crystal; symmetry; method; remark; energy of mixing from AgInTe2 and AgInSe2 in the P21 structure [meV/atom]
AgInSeTe; P21; HSE06; doubtful: it includes the strain energy of another functional's geometry; 12.21